| Crystal | Space group | Case | Functional | Density of states within about 0.2 eV of the Fermi energy [states/eV per atom] | Strain energy Es [meV/atom] | Half-trace of the in-plane stress tensor (compression negative) [GPa] |
|---|---|---|---|---|---|---|
| TaF4 | I4/mmm | -3% biaxial strain in the (001) plane, other dimensions held | rVV10 | 0.587 | 26.15 | -11.69 |